compound, symmetry, system, theory, remark, result
Cu-Ga-Al compound CuGaAl, P4/nmm, "(101) surface, film thickness 9.9 Å", HSE06 hybrid DFT, -, density of states within about 0.2 eV of the Fermi level 0.375 states/eV per atom
Pd2GeSi, P4mm, "Pt incorporated on the Pd sublattice (Pt_Pd) (10-fold site), 1 out of 16", vdW-DF3-opt1, doubtful: it includes the strain energy of another functional's geometry, substitution energy -0.1 eV
Tb-Ag-Cu compound TbAgCu4, F-43m, "Li incorporated on the Ag sublattice (Li_Ag), 1 out of 4", HSE06 hybrid DFT, -, density of states within about 0.4 eV of the Fermi level 0.713 states/eV per atom; spin polarisation near the Fermi level -47.35 %; net spin moment of the cell 25.05 μB; largest spin moment on one atom 6.051 μB
Pt-Ag-Au compound Pt3AgAu, Cm, -, SOGGA, doubtful: it includes the strain energy of another functional's geometry, energy of mixing from Pt3Au2 and Pt3Ag2 in the R-3m structure -9.396 meV/atom
CdHgTe2, I-42d, "(110) surface, 9.2 Å film", r2SCAN meta-GGA, -, ionization energy 5.3 eV
Yb-Ga compound YbGa, Pm-3m, "(110) surface, film thickness 7.5 Å", MS-PBEl, doubtful: it includes the strain energy of another functional's geometry, surface energy 0.8 J/m²
Nb2CSe2, P-3m1, "sheet, layer number N = 1", HSE06+D3(BJ), doubtful: it includes the strain energy of another functional's geometry, formation energy -0.8 eV per atom
Ti-Co-Al compound Ti2Co2Al, P4/mbm, "(100) surface, film thickness 10.1 Å", GGA-PBEsol, -, density of states within about 0.2 eV of the Fermi level 0.724 states/eV per atom
Co-In-Bi compound CoIn6Bi2, P-62m, "(10-10) surface, film thickness 20.7 Å", HSE06 hybrid DFT, -, theoretical band gap 0.0 eV
SrLaO4 (strontium lanthanum oxide), Cm, "(010) surface, film thickness 4.1 Å", GGA-PBEsol, -, density of states within about 0.2 eV of the Fermi level 1.127 states/eV per atom
MgFeF4 (magnesium iron fluoride), C2/c, -, PBEsol+DMFT, -, largest lasting moment of a d shell in the paramagnet 3.928 μB; largest instantaneous moment of a d shell 3.937 μB
Cu2Sb2Se5, C2/m, "sheet, 2 layers thick", vdW-DF2, -, cleavage energy 0.3 J/m²